Calculated properties

## Y2Fe3RhGe4 [P-4m2], (001) surface, no spin
PBEsol results
surface energy: 1.49 J/m2